First-principles data

Formula, Space group, Functional, Result, measured
tetragonal CaY2Ir6, "I41/amd, No. 141", DFT (PBE), volume per atom 18.1 Å3/atom, -
bridgmanite (MgSiO3), Pnma, HSE06 hybrid DFT, theoretical E_gap 8.05 eV, "MgSiO3 (enstatite, Pbca): band gap 8.8 eV (300 K, normal-incidence specular reflectance)"
rhombohedral Hf2Ni6Be11, "R-3m, No. 166", r2SCAN meta-GGA, heat of formation -0.35 eV atom⁻¹, -
tetragonal RbNaIn2Te4, "P4/nbm, No. 125", r2SCAN meta-GGA, theoretical E_gap 1.16 eV, -
tetragonal V5Ge2Si, "I4/mcm, No. 140", r2SCAN meta-GGA, largest local moment 0.77 μ_B; net magnetization 0.00 T; absolute spin polarisation at the Fermi level 0.0 %; FM stabilisation energy against the most favourable competing order -6 meV per magnetic atom, -
aragonite-type barium carbonate, -, r2SCAN meta-GGA, crystallographic density Dx 4.29 g/cm3; decomposition energy (negative if stable) -391 meV/atom; energy of cohesion 6.09 eV atom⁻¹, density 4.28 g/cm³ (γ (orthorhombic))
tetragonal platinum(II) sulfide, -, r2SCAN meta-GGA, crystallographic density Dx 10.10 g/cm3; energy of cohesion 4.86 eV atom⁻¹, "density 10.25 g/cm³ (tetragonal, 298 K), cohesive energy 921 kJ/mol (heats of formation)"
BaCuBSe3, Pmn21, r2SCAN meta-GGA, theoretical smallest direct gap 1.52 eV, -